Simulation summary

According to GGA-PBEsol, the (11-20) surface of Ni2Ge in P63/mmc (6.0 Å film) has an average nearest-neighbor distance of 2.384 angstrom, a height difference between the highest and lowest nuclei in the film of 4.334 angstrom and a minimum interatomic distance of 2.326 angstrom.
At the GGA-PBE level, a (001)-oriented tin disulfide surface in No. 227 (13.2 Å slab) shows an average nearest-neighbor distance of 2.556 angstrom, a height difference between the highest and lowest nuclei in the film of 11.05 angstrom and a minimum interatomic distance of 2.487 angstrom.
At the GGA-PBE level, a (111)-oriented Cu3Au-type Cu3Pt surface (8.6 Å slab) shows an average nearest-neighbor distance of 2.609 angstrom, a height difference between the highest and lowest nuclei in the film of 6.447 angstrom and a minimum interatomic distance of 2.600 angstrom.
At the GGA-PBE level, the (10-10) surface of HfW5N6 in P-31m (8.6 Å film) shows an average nearest-neighbor distance of 2.111 angstrom, a height difference between the highest and lowest nuclei in the film of 7.045 angstrom and a minimum interatomic distance of 2.046 angstrom.
According to GGA-PBE, a (100)-oriented Ca1 Hf1 O2 Te1 surface in No. 107 (7.6 Å slab) has an average nearest-neighbor distance of 2.240 angstrom, a height difference between the highest and lowest nuclei in the film of 7.398 angstrom and a minimum interatomic distance of 1.911 angstrom.
At the GGA-PBE level, a (100)-oriented ordered NiGe0.5Si0.5 surface in No. 4 (9.3 Å slab) shows an average nearest-neighbor distance of 2.353 angstrom, a height difference between the highest and lowest nuclei in the film of 8.181 angstrom and a minimum interatomic distance of 2.270 angstrom.
According to PBE+D3(BJ), a 2D slab of 1T-tin diselenide (1 layer thick) has an average nearest-neighbor distance of 2.724 angstrom, a thickness excluding van der Waals radii of 3.199 angstrom and a lattice constant a of 3.819 angstrom.
At the GGA-PBEsol level, a (001) surface slab of yttrium nitride (around 7 angstroms thick, outermost yttrium swapped out for gadolinium) shows an average nearest-neighbor distance of 2.365 angstrom, a thickness excluding van der Waals radii of 4.797 angstrom and a nearest-neighbour separation between a substitutional atom and the host film of 2.399 angstrom.
At the GGA-PBEsol level, a (11-20)-oriented Fe1 Ni1 surface in No. 187 (4.9 Å slab) shows an average nearest-neighbor distance of 2.394 angstrom, a height difference between the highest and lowest nuclei in the film of 3.616 angstrom and a minimum interatomic distance of 2.386 angstrom.
At the GGA-PBE level, the (11-20) surface of MgCdZnO3 in P3m1 (6.3 Å film) shows an average nearest-neighbor distance of 1.988 angstrom, a height difference between the highest and lowest nuclei in the film of 5.252 angstrom and a minimum interatomic distance of 1.913 angstrom.
At the GGA-PBEsol level, a (10-10)-oriented hcp palladium surface in No. 194 (7.1 Å slab) (remark: doubtful: the cells may differ in a second way, such as a distortion that only some of them made, so their differences needn't come from the stated change) shows an average nearest-neighbor distance of 2.659 angstrom, a height difference between the highest and lowest nuclei in the film of 4.652 angstrom and a minimum interatomic distance of 2.659 angstrom.
At the r2SCAN meta-GGA level, a (100)-oriented rutile germanium dioxide surface in No. 136 (11.1 Å slab) shows an average nearest-neighbor distance of 1.855 angstrom, a height difference between the highest and lowest nuclei in the film of 10.78 angstrom and a minimum interatomic distance of 1.815 angstrom.
At the GGA-PBE level, a (100)-oriented tungsten diphosphide surface in No. 12 (14.9 Å slab) shows an average nearest-neighbor distance of 2.417 angstrom, a height difference between the highest and lowest nuclei in the film of 13.24 angstrom and a minimum interatomic distance of 2.218 angstrom.
At the GGA-PBE level, a (100)-oriented C4 Cr3 Nb1 surface in No. 12 (14.4 Å slab) shows an average nearest-neighbor distance of 1.972 angstrom, a height difference between the highest and lowest nuclei in the film of 13.66 angstrom and a minimum interatomic distance of 1.754 angstrom.
According to rVV10, a sheet of C in R-3m (2 layers) has an average nearest-neighbor distance of 1.426 angstrom, a thickness excluding van der Waals radii of 3.608 angstrom and an average interlayer distance d of 3.608 angstrom.
According to GGA-PBEsol, a (100)-oriented ordered W0.5Mo0.5 surface in No. 65 (7.9 Å slab) has an average nearest-neighbor distance of 2.641 angstrom, a height difference between the highest and lowest nuclei in the film of 6.018 angstrom and a minimum interatomic distance of 2.607 angstrom.
According to DFT-LDA, a (100)-oriented Ir2 Si2 Y1 surface in No. 139 (12.0 Å slab) has an average nearest-neighbor distance of 2.478 angstrom, a height difference between the highest and lowest nuclei in the film of 10.41 angstrom and a minimum interatomic distance of 2.314 angstrom.
At the DFT-LDA level, a (11-20)-oriented rhombohedral lithium niobate surface in No. 161 (10.1 Å slab) shows an average nearest-neighbor distance of 1.868 angstrom, a height difference between the highest and lowest nuclei in the film of 9.457 angstrom and a minimum interatomic distance of 1.761 angstrom.
At the DFT-LDA level, the (001) surface of alpha-cristobalite SiO2 in P41212 (8.5 Å film) shows an average nearest-neighbor distance of 1.581 angstrom, a height difference between the highest and lowest nuclei in the film of 7.341 angstrom and a minimum interatomic distance of 1.512 angstrom.
At the r2SCAN+D3(BJ) level, a 2D slab of silver nitrite in No. 44 (2-layer stack) shows an average nearest-neighbor distance of 1.464 angstrom, a thickness excluding van der Waals radii of 5.836 angstrom and an average interlayer distance d of 3.490 angstrom.
At the GGA-PBE level, a (101)-oriented In1 K1 Te2 surface in No. 140 (5.7 Å slab) shows an average nearest-neighbor distance of 3.019 angstrom, a height difference between the highest and lowest nuclei in the film of 4.139 angstrom and a minimum interatomic distance of 2.831 angstrom.
At the GGA-PBE level, a (001)-oriented C3 Hf1 Ta2 surface in No. 71 (9.6 Å slab) shows an average nearest-neighbor distance of 2.212 angstrom, a height difference between the highest and lowest nuclei in the film of 8.090 angstrom and a minimum interatomic distance of 2.127 angstrom.
At the GGA-PBE level, a (11-20)-oriented δ-tungsten mononitride surface in No. 187 (11.5 Å slab) shows an average nearest-neighbor distance of 2.148 angstrom, a height difference between the highest and lowest nuclei in the film of 9.889 angstrom and a minimum interatomic distance of 2.098 angstrom.
According to GGA-PBE, a (010)-oriented Co1 F4 Li1 surface in No. 14 (9.6 Å slab) (remark: not the ground state) has an average nearest-neighbor distance of 1.880 angstrom, a height difference between the highest and lowest nuclei in the film of 9.238 angstrom and a minimum interatomic distance of 1.796 angstrom.
According to GGA-PBEsol, the (11-20) surface of hcp Re in P63/mmc (11.0 Å film) has an average nearest-neighbor distance of 2.597 angstrom, a height difference between the highest and lowest nuclei in the film of 9.336 angstrom and a minimum interatomic distance of 2.534 angstrom.
At the GGA-PBEsol level, the (110) surface of LuReNiAl in F-43m (8.9 Å film) shows an average nearest-neighbor distance of 2.548 angstrom, a height difference between the highest and lowest nuclei in the film of 8.386 angstrom and a minimum interatomic distance of 2.425 angstrom.
According to GGA-PBEsol, a 2D slab of Hf1 S4 Se1 Sn2 Te1 has an average nearest-neighbor distance of 2.589 angstrom, a thickness excluding van der Waals radii of 3.383 angstrom, a lattice constant a of 3.661 angstrom, a unit cell dimension b of 19.73 angstrom, an average distance between S and its 3 nearest neighbours of 2.571 angstrom and an average distance between Te and its 3 nearest neighbours of 2.923 angstrom.
At the GGA-PBEsol level, a (100) surface slab of ordered Hf0.5Ti0.5O2 (around 8 angstroms thick, outermost oxygen swapped out for selenium) shows an average nearest-neighbor distance of 1.946 angstrom, a thickness excluding van der Waals radii of 9.034 angstrom and a nearest-neighbour separation between a substitutional atom and the host film of 2.548 angstrom.
At the GGA-PBE level, a (100)-oriented ordered In0.6Ga0.4 surface in No. 139 (6.9 Å slab) shows an average nearest-neighbor distance of 3.023 angstrom, a height difference between the highest and lowest nuclei in the film of 5.182 angstrom and a minimum interatomic distance of 2.699 angstrom.
According to GGA-PBEsol, a (001)-oriented Co2 Pd1 surface in No. 71 (15.8 Å slab) has an average nearest-neighbor distance of 2.474 angstrom, a height difference between the highest and lowest nuclei in the film of 14.21 angstrom and a minimum interatomic distance of 2.456 angstrom.
At the PBE+D3(BJ) level, a sheet of VOCl in Pmmn (1 layer) shows an average nearest-neighbor distance of 2.082 angstrom, a thickness excluding van der Waals radii of 5.202 angstrom, a lattice constant a of 3.324 angstrom and a unit cell dimension b of 3.730 angstrom.
According to r2SCAN meta-GGA, the (001) surface of MoRuNi in C2/m (6.0 Å film) has an average nearest-neighbor distance of 2.396 angstrom, a height difference between the highest and lowest nuclei in the film of 4.158 angstrom and a minimum interatomic distance of 2.344 angstrom.